DFT results

gaseous nBuOH, name: 1-butanol; binary-encounter-Bethe (BEB) theory on Hartree-Fock orbitals with an ωB97M-V threshold (remark: not checked against measurements); Maxwellian electron-impact ionization rate coefficient at Te = 2 eV: 1.6e-16 m³/s; Maxwellian electron-impact ionization rate coefficient at Te = 3 eV: 1.6e-15 m³/s; Maxwellian electron-impact ionization rate coefficient at Te = 5 eV: 1.2e-14 m³/s; Maxwellian electron-impact ionization rate coefficient at Te = 10 eV: 7.5e-14 m³/s
gaseous Zn(NHtBu), name: (tert-butylamido)zinc; binary-encounter-Bethe (BEB) theory on Hartree-Fock orbitals with an ωB97M-V threshold (remark: not checked against measurements); Maxwellian electron-impact ionization rate coefficient at Te = 2 eV: 6.5e-16 m³/s; Maxwellian electron-impact ionization rate coefficient at Te = 3 eV: 4e-15 m³/s; Maxwellian electron-impact ionization rate coefficient at Te = 5 eV: 2.3e-14 m³/s; Maxwellian electron-impact ionization rate coefficient at Te = 10 eV: 1.1e-13 m³/s